Simulation summary

Q: What does MACE-MPA-0 (machine-learned potential) give for the osmium cobalt germanide Os2Co3Ge (space group P-3m1)?
A: The volume is 12.6 Å³/atom.

Q: What does GGA-PBEsol give for ordered Mn3Si1.5Ge0.5 (space group R3m) (at 6 GPa)?
A: The change in volume is -2.909 %.

Q: What does r²SCAN give for intermetallic WRu4 (space group I4/m)?
A: The density is 13.93 g/cm³, the mean distance to the nearest neighbour is 2.654 Å, the lattice constant a is 6.062 Å, the lattice constant c is 3.817 Å and the mean distance from the Ru site to its 12 nearest neighbours is 2.704 Å.

Task: estimate the DFT-LDA result for BC2V6 (space group R-3) (-0.5% biaxial strain in the (0001) plane).
Answer: density of states within about 0.2 eV of the Fermi level 0.823 states/eV per atom

Q: What does r²SCAN+rVV10 give for Pd4AuNiSn4 (space group Pm)?
A: The volume is 18.4 Å³/atom.

Task: estimate the GGA-PBEsol result for intermetallic Cr6FePt5 (space group Immm) (remark: doubtful).
Answer: density of states within about 0.4 eV of the Fermi level 0.995 states/eV per atom, spin polarisation near the Fermi level 22.55 % and largest spin moment on one atom 1.705 μB

Q: What does r²SCAN give for the niobium tungsten carbide NbWC2 (space group Pmm2) (+1% uniaxial strain along [100])?
A: The lattice constant a is 2.880 Å, the lattice constant b is 8.963 Å, the lattice constant c is 5.146 Å, the density is 11.28 g/cm³, the mean distance to the nearest neighbour is 2.221 Å and the shortest distance from W to its first shell of neighbours is 2.204 Å.

Task: estimate the r²SCAN result for the sodium lithium gold fluoride NaLiAuF6 (space group P-31c) (on the lattice of NaLiCuF6).
Answer: mean distance to the nearest neighbour 1.970 Å and mean distance from the Au site to its 6 nearest neighbours 2.002 Å

Q: What does DFT-LDA give for the strontium platinum silicide Sr2Pt4Si3 (space group I-4m2) (-1% biaxial strain in the (100) plane)?
A: The density of states within about 0.2 eV of the Fermi level is 0.610 states/eV per atom.

Task: estimate the r²SCAN result for V3WSi2C6 (space group P3m1) (P3m1 order with 33% unlike pairs) (remark: doubtful: it includes the strain energy of another functional's geometry).
Answer: energy relative to the P3m1 order with 0% unlike pairs -17.17 meV/atom

Q: What does RS-DDH give for C2HgN2 (space group I-42d)?
A: The calculated band gap is 8.06 eV.

Q: What does HSE give for intermetallic MnFe4Pt3Co4 (space group Pmmm) (remark: doubtful: it relaxed to a cell whose proportions differ from the given one's by over 8%)?
A: The volume is 13.5 Å³/atom.

Task: estimate the TASK result for ordered In0.2Al0.8As0.8Sb0.2 (space group I-4m2) (+0.8% biaxial strain in the (001) plane).
Answer: mean electron effective mass 0.19 m_e

Task: estimate the rMGGAC result for C5H5NO3 (space group Pnma).
Answer: calculated smallest direct gap 4.447 eV

Task: estimate the SevenNet-0 (machine-learned potential) result for intermetallic Y3Ni2AgAl3 (space group P-62m).
Answer: lowest optical phonon at the zone centre (negative if imaginary) 74.06 cm⁻¹

Q: What does HSE give for Ba2GeTe3 (space group P-3m1) (on the lattice of Ba2SnTe3)?
A: The bulk modulus is 28 GPa.